DFT results

crystal	functional	remark	energy of the defect at the boundary minus that of the same defect in bulk TaN [eV]
diffusion of the pair of substitutional Al and a vacancy on Ta sites along the Σ13 (31-40) twin boundary in WC-type TaN	PBEsol	not checked against measurements; not relaxed in its magnetic state	-1.70